Calculated properties

compound & space group & case & functional & remark & volume [Å³/atom] \\
\hline
TiSiC2 & P3m1 & -1% biaxial strain in the (0001) plane & PBE & - & 11.7 \\
triclinic ordered Ge$_{0.5}$Si$_{0.5}$O$_2$ & #1 & P1 chemical order, 50% hetero-pairs & SevenNet-l3i5 (machine-learned potential) & doubtful: the cells may differ in a second way, such as a distortion that only some of them made, so their differences needn't come from the stated change & 16.3 \\